Crystal	Case	Theory	Remark	Result
amorphous As28Te65Se7	-	r2SCAN+rVV10	a learned potential made the glass; this method failed its lab check; its conductivities tend to be low	kAF (T = 300 K) 0.130 W/m·K; α(300 K) 0.109 mm²/s
glassy Hf0.52Ta0.27Al0.21O2.03	-	r2SCAN with HSE06's shift	a learned potential made the glass	calculated Tauc bandgap Eg 5.004 eV; index of refraction at 633 nm 2.037
glassy Hf0.94Y0.06O1.97	-	r2SCAN+rVV10	a learned potential made the glass	minimum thermal conductivity κ_min at 300 K from the Cahill model 0.89 W/m·K; Cahill–Pohl κ_min in the high-temperature limit 0.98 W/m·K; P-wave velocity VP 4.66 km s⁻¹; transverse elastic wave velocity 2.41 km s⁻¹
glassy Hf0.79Al0.15La0.06O1.895	-	r2SCAN+rVV10	a learned potential made the glass	optical relative permittivity ε_opt 4.16; static dielectric constant 19.0
amorphous ZrO2	S on Zr's site	HSE06 hybrid DFT	this method missed its lab check; a learned potential made the glass; only 3 of 6 sites gave a value	trap level σ over sites (vertical transition 0 → +1, energies from Ev) 0.11 eV
glassy HfAlOxNy (Hf:Al = 60:40, O:N = 59:41)	-	r2SCAN+rVV10	a learned potential made the glass	optical relative permittivity ε_opt 4.86; static dielectric constant 18.4
amorphous GeO2	Cl on O's site, mean over sites	r2SCAN meta-GGA	the same calculation in HSE06 failed its lab check; a learned potential made the glass	ε(+/0) − Ev 3.01 eV; ε(0/-) − Ev 2.81 eV; ε(+/-) − Ev 2.91 eV
glassy LaHfOxNy (La:Hf = 54:46, O:N = 67:33)	-	r2SCAN+rVV10	a learned potential made the glass	density ρ 7.569 g/cm³; modulus of elasticity 98.556 GPa; average coordination number of the cations 5.914; average bond distance 2.335 Å; formation energy E_f -3.006 eV/atom
glassy AlSiOxNy (Al:Si = 94:6, O:N = 72:28)	-	r2SCAN+rVV10	a learned potential made the glass; this method failed its lab check; its conductivities tend to be low	100 K thermal conductivity by the Allen-Feldman (AF) method 0.560 W/m·K; 150 K thermal conductivity by the Allen-Feldman (AF) method 0.898 W/m·K; 200 K thermal conductivity by the Allen-Feldman (AF) method 1.16 W/m·K; 250 K thermal conductivity by the Allen-Feldman (AF) method 1.35 W/m·K; 400 K thermal conductivity by the Allen-Feldman (AF) method 1.68 W/m·K; 500 K thermal conductivity by the Allen-Feldman (AF) method 1.78 W/m·K
amorphous InGaZnO4	Pb on Ga's site, mean over sites	HSE06 hybrid DFT	this method missed its lab check; a learned potential made the glass; only 1 of 6 sites gave a value	vertical charge transition level above the VBM, charge +1 to 0 3.06 eV; E_CBM − ε_vert(+1→0) -0.28 eV
amorphous Ge5Te52Se43	-	r2SCAN+rVV10	a learned potential made the glass; this method failed its lab check; its conductivities tend to be low	kAF (T = 300 K) 0.132 W/m·K; α(300 K) 0.110 mm²/s
amorphous SrTiO3	interstitial C	HSE06 hybrid DFT	this method missed its lab check; a learned potential made the glass; only 2 of 6 sites gave a value	trap level σ over sites (vertical transition +2 → +1, energies from Ev) 0.10 eV; trap level σ over sites (vertical transition -3 → -2, energies from Ev) 0.50 eV; trap level σ over sites (vertical transition -3 → -4, energies from Ev) 0.59 eV